Calculated properties

BSi2As in I-42d; r2SCAN+rVV10; theoretical band gap 0.24 eV
NaInS₂ in R3̄m; DD-r2SCANH; theoretical band gap 3.30 eV [expt.: band gap = 2.3 eV]
TaNbCo₃Cu in R3m, -1.5% biaxial strain parallel to (0001); r2SCAN+SOC; theoretical band gap 0.00 eV
CoAsS₄ in C2/m; HSEsol; theoretical band gap 0.65 eV
Mg₃Cu₂In in P4/mmm, -0.75% biaxial strain parallel to (001); SCAN; theoretical band gap 0.00 eV
Ca₃ZnO₄ in Cmmm, uniaxial strain ∥ [001]: -1.6%; DFT (r2SCAN); theoretical band gap 3.63 eV
YAu₂Ga₃ in P6/mmm, cell parameters taken from YRh₂Ga₃; HSEsol; theoretical band gap 0.00 eV
Ba2YPdO6 in Fm-3m; hybrid DFT (HSE06); theoretical band gap 0.00 eV